Calculated properties

crystal	space group	system	method	remark	result
aqueous oxidation of the Si-Si bond of SiH3-SiH3 (a cluster model of silicon) by H2O2 with H3O⁺	-	microsolvated by 3 additional waters, 1 M etchant with its components preassociated, oxidation in a single step	r2SCAN-D4/SMD//B3LYP-D4	this method missed its lab check	Gibbs energy barrier ΔG‡ from separated reactants, Si-Si and O-O rupture with 2 Si-O bonds formed and 2 H transfers, 25 °C 98.3 kJ mol⁻¹
amorphous InGaZnO4 cooled from the melt at 3 K/ps	-	O atom (bonded to 2 Ga and 1 Zn; to 2 Ga and 2 Zn without the defect; 2.65 Å from the defect) at an O vacancy with one H 2.1 Å away (charge -1; as H on metal; the missing O was bonded to 2 In, 1 Ga and 1 Zn; the metals nearest to the vacant site are In at 1.3 Å, In at 2.1 Å, Ga at 2.3 Å, Zn at 2.7 Å and Ga at 3.4 Å)	HSE06 on r2SCAN geometries	such values missed their lab check; a learned potential made the glass; metals trap two of the electrons, and in HSE06 such forms are almost never as stable as charge +1	¹⁷O NMR quadrupolar coupling parameter C_Q 4.79 MHz
[Ce(C2H6O2)(H2O)6]³⁺(aq)	-	distorted square antiprismatic, doublet, ligand bound by 2 alcohol OH, protonated at coordinated alcohol O ×2; ligand, in any protonation state: ethylene glycol	B3LYP-D4/C-PCM with no outer waters	-	shortest bond length from Ce to the ligand's alcohol OH 2.576 Å; longest bond length from Ce to the ligand's alcohol OH 2.607 Å; shortest Ce–OH2 bond length 2.547 Å; d_max(Ce–OH2) 2.578 Å
a-In–Ga–Zn–O with cation ratio In:Ga:Zn = 4:2:3	-	In atom (neighbours O at 2.07, 2.10, 2.17, 2.22 and 2.24 Å; nearest metal In at 3.26 Å; 4.4 Å from the defect) at an O vacancy holding one H (charge 0; as H on metal; the missing O was bonded to 3 In; nearest metals In at 2.0 Å, In at 2.0 Å, In at 2.3 Å, Zn at 2.8 Å and Zn at 3.0 Å)	r2SCAN	a learned potential made the glass; it may ionize in a larger cell; this form is never the stable one in HSE06	s-projected atomic spin population (PAW sphere) 0.006 electrons; spin-up minus spin-down p occupancy of the atom's PAW sphere 0.000 electrons; atomic d spin population ρd within the PAW radius 0.000 electrons
amorphous indium gallium oxide with an atomic In:Ga ratio of 1:1	-	O atom (bonded to 2 In and 1 Ga; 3.28 Å from the defect) at an O vacancy with one H 2.4 Å away (charge -1; as H on metal; the missing O was bonded to 1 In and 2 Ga; the metals nearest to the vacant site are Ga at 1.3 Å, In at 1.9 Å, Ga at 2.2 Å, Ga at 3.6 Å and In at 3.6 Å)	LAK on r2SCAN geometries	such values missed their lab check; a learned potential made the glass; metals trap two of the electrons, and in HSE06 such forms are almost never as stable as charge +1	¹⁷O NMR quadrupolar coupling parameter C_Q 3.30 MHz
F on N's site with added H near the interface of Si3N4 on the polar faces of GaN	-	3.2 Å into the GaN from interface 1, the Ga face, (0001), of GaN against Si3N4	TASK	one site in one model; one charge is only metastable; its depth differs with its charge; the same calculation in HSE06 missed its lab check	thermodynamic charge-state transition energy (+2/+1) from the valence band top of GaN -0.38 eV
the reaction N2H4* + O* → NH2NH* + OH* on Ru(10-15) precovered with 8.9 O per nm²	-	1.35 nm² cell	optB88-vdW//rev-vdW-DF2	the same calculation in rev-vdW-DF2 missed its lab check on clean surfaces' barriers; the layer rearranges into a higher form than its reference, and a lower one may exist; the search may have missed a lower arrangement of the layer	ETS − EIS, with the reactants adsorbed separately as the initial state 0.39 eV; Ea of the reverse step, with the products adsorbed apart as the reference 0.39 eV; ETS(covered) − ETS(clean), both relative to the gas phase 0.76 eV
unmodified cobalt (0001)	-	ordered monolayer of the carboxylic acid C11H5F17O2 (R-COOH → RCOO* + ½ H2, R = 1H,1H,2H,2H-perfluorodecyl), surface density 2.72 molecules per nm², 1 in each cell	rev-vdW-DF2	this kind of calculation missed its lab check; such changes were mostly too negative	work function shift relative to the uncoated surface 0.27 eV
cubic Y2O3	-	Ni_Y center, charge 0, spin 1/2, on the Y site with 6 O at a mean 2.28 Å, about Ci symmetry, nucleus: Ni with 4 O at 2.00 Å, part of the defect and with the most spin	DD-PBE0 on HSE06 geometries	not checked against measurements	nickel-61 quadrupolar coupling constant CQ -19.0 MHz
clean anatase TiO2(101) surface	-	surface Ti atom (bonded to 3 O, and to N of the adsorbate; 0.9 Å above the adsorbate-free surface's top heavy atom) beside the adsorbed product of the step Hf(NMe2)3* → Hf(NMe2)2* + NMe2* (earlier: Hf(NMe2)4 dissociates at its bond to NMe2), surface coverage 0.86 nm⁻²	r2SCAN ΔSCF on r2SCAN+rVV10 geometries	its lab check passed, but had no case like this; the product may have lower forms; less sure for a transition metal in a compound	Ti 2p3/2 BE shift from the substrate line (initial-state part only) -1.36 eV
MgSiO3 in the amorphous state	-	one Ne atom, at one cell's bottleneck, in a ring of 3 Mg, 3 Si and 6 O atoms, centred 1.63 Å from the nearest atom of the undisturbed glass, closest contact Ne to O 2.33 Å	r2SCAN+rVV10	a learned potential made the glass; bonds of the glass change	length of the diffusive jump over the energy barrier 2.4 Å; largest shift in position of a glass atom from before to after the hop 0.2 Å; ETS − E(shallower site) for that single hop at coarser settings 0.18 eV; energy barrier for that single jump from its lower-energy side at coarser settings 0.31 eV
C at a subsurface interstitial site of Ti(0001)	-	1.9 C nm⁻², minimum-energy subsurface site no deeper than 2.15 Å	RPBE on rescaled rev-vdW-DF2 geometries	the same calculation in rev-vdW-DF2 missed its lab check on pure metals; magnetic, but relaxed without spin	carbon absorption energy from CH4 gas with release of 2 H2 to the gas phase (positive = endothermic) 0.08 eV; energy relative to the adsorbed state C* -0.73 eV
Mo2C	Pbcn	vacancy-mediated Rh diffusion, replacing molybdenum, paired with a molybdenum vacancy, with a < c < b	r2SCAN	-	Bader charge on Rh in the most stable configuration -0.08 e; Rh magnetic moment in the lowest-energy configuration 0 μ_B; ΔV_rel (ground state) -5.5 Å3; d_min(Rh-C) in the lowest-energy configuration 2.06 Å
wurtzite GaN with Zn on 16.7% of the cation sites and Ti on 16.7% of the cation sites	-	(0001) film at +2% biaxial strain, one quasi-random Ga32Zn8Ti8N48 cell, lowest unconstrained path found for polarization reversal in 48 formula units	PBEsol	not checked against measurements	polarization reversal barrier 82.4 meV per formula unit
low-cristobalite SiO2(101) (single-silanol coverage: 4.9 nm⁻²)	-	band of the torsion of OH bonded to Si (2 modes per cell) at the reacting site before the step O-HfCl3* + glycol → O-HfCl2(OCH2CH2OH)* + HCl (earlier: HfCl4 binds at O-H and loses Cl as HCl), computational cell 1.6 nm² in area	PBEsol	not checked against measurements; less sure, as it couples to atoms that were held; rough, from few k-points	per-cell infrared absorption intensity summed over x and y in the surface plane 210 km/mol
a-In–Ga–Zn–O with cation ratio In:Ga:Zn = 2:1:3	-	O atom (bonded to 3 In and 1 Zn; 3.48 Å from the defect) at interstitial H (charge +1; as a hydroxyl; nearest metals Zn at 2.4 Å, In at 2.5 Å, Zn at 2.7 Å, In at 2.7 Å and Ga at 3.0 Å)	HSE06 on r2SCAN geometries	such values missed their lab check; a learned potential made the glass; includes a lasting rearrangement of the glass	¹⁷O NMR quadrupolar coupling parameter C_Q 3.61 MHz
monoclinic Ga2O3	-	V_Ga–Sn_Ga complex, charge 0, spin 1, on the Ga site with 4 O at a mean 1.84 Å and the Ga site with 4 O at a mean 1.84 Å, about C2h symmetry, nucleus: Sn with 6 O at 2.03 to 2.06 Å, part of the defect, 3.68 Å from the atom with the most spin	DD-PBE0 on HSE06 geometries	-	Voronoi spin population of the atom -0.001 electrons
additional F atom in a-Ru80P20	-	one supercell, lowest-energy site, Ru at 2.13, 2.17, 2.20, 2.48 and 2.71 Å, without ZPE	RPBE on rescaled r2SCAN geometries	not checked against measurements; a learned potential made the glass	solution energy Es per dissolved atom at the energetically preferred site, from F2 gas 0.05 eV
polar orthorhombic (Pca21) Hf0.5Zr0.5O2 with Ba on 6.25% of the cation sites and compensating vacancies on 3.12% of the O sites	-	(001) film at -2% biaxial strain, one quasi-random Hf15Zr15Ba2O62 cell, uniform polarization reversal through the tetragonal structure	r2SCAN+rVV10	not checked against measurements; the tetragonal structure is distorted; the reversed state isn't stable	activation energy to reach the tetragonal phase 47.8 meV per formula unit
sigma-9 (114)[1-10] symmetric tilt grain boundary in bcc Mo containing Pb	-	areal solute density 1/0.84 nm⁻²	r2SCAN	not checked against measurements	FS segregation energy with the solute in its most stable site on either fracture surface, substitutional site in bulk Mo as zero (negative = bound) -4.20 eV
reaction H2O* + O* → 2 OH* on Al/Cu-terminated η2-CuAl(001) (axes b < c < a)	-	-	RPBE//rev-vdW-DF2	-	ETS − EIS, with the reactants adsorbed separately as the initial state 0.24 eV
amorphous indium gallium oxide with an atomic In:Ga ratio of 3:1	-	O atom (neighbours In at 2.14 Å (which has 4 O), In at 2.21 Å (6 O), In at 2.27 Å (5 O), In at 2.27 Å (6 O); 2.16 Å from the defect) at an O vacancy (charge +2; the missing O was bonded to 3 In and 1 Ga; nearest metals In at 2.1 Å, In at 2.2 Å, In at 2.6 Å, Ga at 2.6 Å and In at 3.6 Å)	r2SCAN	not checked against measurements; a learned potential made the glass; without the cell's charged background, about 0.2 eV higher per unit of positive charge; with the core hole its sign may differ	initial-state contribution to the O 1s binding energy shift from the average over O atoms in the defect-free film 0.74 eV; initial-state O 1s core-level binding energy shift relative to the same atom in the defect-free structure 0.58 eV
amorphous In-Ga oxide (In:Ga = 2:1)	-	Ga atom (neighbours O at 1.83, 1.86, 1.86, 2.02 and 2.34 Å; nearest metal In at 3.11 Å; 3.08 Å from the defect) at interstitial H (charge +1; as a hydroxyl; nearest metals Ga at 2.4 Å, In at 2.6 Å, Ga at 2.8 Å, Ga at 2.9 Å and In at 3.0 Å)	LAK ΔSCF on r2SCAN geometries	not checked against measurements; a learned potential made the glass; without the cell's charged background, about 0.2 eV higher per unit of positive charge	Ga 2p core-level binding energy shift relative to the Ga average in the defect-free film 0.24 eV
surface step RhCl3* → RhCl2* + Cl* on the Si-terminated (011) facet of MnP-structured RhSi (axis convention b < a < c) at 12.6 Si/nm² precoverage	-	slab area 1.58 × 10⁻¹⁴ cm² per cell	harmonic transition-state theory on r2SCAN+rVV10//rev-vdW-DF2	the same calculation in rev-vdW-DF2 missed its lab check on clean surfaces' barriers; the surface itself rearranges; the layer rearranges into a higher form than its reference, and a lower one may exist; it may split as it lands; the search may have missed a lower arrangement of the layer; only an estimate, as no saddle converged; may be too fast, as any rise to the separated fragments isn't counted	log10 of the rate constant of the forward reaction in s⁻¹ at 200 °C 7.9; log10 of the rate constant of the forward reaction in s⁻¹ at 300 °C 8.6; log10 of the rate constant of the forward reaction in s⁻¹ at 400 °C 9.2
a-SiO2/ML-MoS2	-	Si atom (bonded to 3 O at 1.63 to 1.65 Å and 1 Si at 2.43 Å; 1.4 Å from the defect's centre; 7.1 Å into the amorphous SiO2 from the interface) at an O vacancy (charge 0; 7.6 Å into the amorphous SiO2 from the interface) in a stack	r2SCAN ΔSCF on HSE06+D3(BJ) geometries	atoms' shifts narrowly missed their lab check; one small model of the interface; the frozen core made Si's shifts 12% too large in test molecules	Si 2p BE shift (reference: mean peak position inside the amorphous SiO2, defect absent) -0.71 eV
substitutional yttrium on an titanium site in a-Ti38B25N37	-	averaged over the different sites	r2SCAN	not checked against measurements; a learned potential made the glass	substitution energy relative to bulk Y and bulk Ti 0.99 eV
Ti2N(001) surface	P4_2/mnm	anti-rutile-type structure, 18.1 Å slab, relaxed in the 1×1 cell, cut between atomic planes 1.51 Å apart, with Ti and N outermost on both sides, for the N atom 1.38 Å below the outermost atom	r2SCAN	r2SCAN probably overstates the clean faces' magnetism	out-of-plane displacement Δz from the bulk site (positive outward) 0.09 Å; magnitude of the lateral shift from the unrelaxed bulk position 0.00 Å; q_Bader -2.08 e; minimum N-Ti distance 2.063 Å; site-resolved magnetic moment 0.02 μ_B
the reaction HfCpCl* → HfCl* + (Cp)* on Si-terminated HfSi(210) (axes b < c < a)	-	-	harmonic transition-state theory on r2SCAN+rVV10//rev-vdW-DF2	the same calculation in rev-vdW-DF2 missed its lab check on barriers; a much lower path may exist	log10 of the rate constant of the forward reaction in s⁻¹ at 200 °C -10.7; log10 of the rate constant of the forward reaction in s⁻¹ at 300 °C -6.4; log10 of the rate constant of the forward reaction in s⁻¹ at 400 °C -3.4; log10 of the site-normalized backward rate constant in s⁻¹ at unit coverages, 300 °C 9.0
amorphous gallium zinc oxide with an atomic Ga:Zn ratio of 5:1	-	Zn atom (bonded to 4 O; 3.97 Å from the defect) at an O vacancy holding two H (charge +2; as one H on metal and a hydroxyl; the missing O was bonded to 2 Ga and 1 Zn; nearest metals Ga at 1.8 Å, Ga at 2.1 Å, Zn at 2.5 Å, Ga at 2.9 Å and Ga at 3.1 Å)	r2SCAN	such values missed their lab check; a learned potential made the glass; the sign means little, as η is near 1	⁶⁷Zn quadrupolar coupling constant C_Q -28.1 MHz; quadrupolar asymmetry 0.92
Co replacing Ni at the coincidence heterointerface of NiAl(110) and the Ta-terminated (0001) face of WC-prototype TaN	-	Ni-site substitutional solute 3.1 Å off the interface plane, 1 solute per 1.51 nm², 13:20 surface-cell ratio, 16.1° in-plane rotation, TaN under 1.5% and -0.6% strain	r2SCAN	not checked against measurements; an idealized interface, with no sites tried inside the TaN	segregation energy relative to a substitutional site in bulk NiAl (negative = favorable segregation) -0.01 eV
a-HfO2 surface, F surface density 6.7 nm⁻²	-	ligand transfer F* + GeCl4 → Cl* + GeFCl3, which hands Cl to a top Hf atom (originally bonded to 5 F and 1 O), periodic surface cell, 1.19 nm² in area	transition-state theory on ωB97M-V//r2SCAN+rVV10	r2SCAN+rVV10 missed its lab check on barriers; one patch of a glass that a learned potential made; the barrier may be largely the molecule's release from another site; the products lie above the transition state; the surface is metastable, as it has a lower form	log10(rate/s⁻¹) per free site, from the gas at 1 Torr and 150 °C -2.5; log10(rate/s⁻¹) per free site, from the gas at 1 Torr and 250 °C -2.0; log10(rate/s⁻¹) per free site, from the gas at 1 Torr and 350 °C -1.6; log10 of the first-order rate constant in s⁻¹ for reaction of the adsorbed reactant at 150 °C 0.5; log10 of the first-order rate constant in s⁻¹ for reaction of the adsorbed reactant at 250 °C 2.6; log10 of the first-order rate constant in s⁻¹ for reaction of the adsorbed reactant at 350 °C 4.1
zincblende ZnTe	-	V_Zn–P_Te complex, minimum-energy configuration at every charge state	HSE06	the pair may not be bound; not checked against measurements	transition level ε(1-/2-) measured from the VBM 0.72 eV; rate of change with pressure of ET − EV for the (-1/-2) level -85 meV/GPa; pressure coefficient of the (-1/-2) transition level relative to the conduction band, as depth below the CBM 195 meV/GPa